Computed values

| formula | theory | remark | reaction enthalpy at 298 K [kJ/mol] |
|---|---|---|---|
| the gas-phase abstraction RhH(CO)4 + Cl → Rh(CO)4 + HCl | PW6B95-D3(BJ)//ωB97X-D3(BJ) | the same calculation in ωB97M-V missed its lab check on transition metals' reaction enthalpies | -155.9 |
| gas-phase conversion of HfH3F to HfH4 via protonolysis by H2 with release of HF | PBE0-D3(BJ)//ωB97X-D3(BJ) | the same calculation in ωB97M-V missed its lab check on transition metals' reaction enthalpies | 236.9 |
| gas-phase abstraction from Ti(CH3)Cl3 by CH3 to form Ti(CH2)Cl3 and CH4 | r2SCAN-D4//ωB97X-D3(BJ) | the same calculation in ωB97M-V missed its lab check on transition metals' reaction enthalpies | -21.9 |
| gas-phase abstraction from Si(CH3)4 by CF3 to form Si(CH2)(CH3)3 and CHF3 | PBE0-D3(BJ)//ωB97X-D3(BJ) | - | -13.5 |